Rh(cyclo-CCHCHCHCH)* → Rh* + cyclo-CCHCHCHCH* on Rh(211) was studied in harmonic transition-state theory on RPBE//rev-vdW-DF2, where its log10(k$_f$/s⁻¹) at 200 °C equals 3.7, its log10(k$_f$/s⁻¹) at 300 °C equals 5.4, its log10(k$_f$/s⁻¹) at 400 °C equals 6.5 and its log10(k$_{rev}$/s⁻¹) at 300 °C, per site at unit coverages equals 7.9.
Within r2SCAN + defect scattering theory, V$_{Y}$ in Al$_2$Y [No. 227] (remark: not checked against measurements) is found to have a residual resistivity increase per at.% of defects, dilute limit of 40.7 μΩ cm per at.%.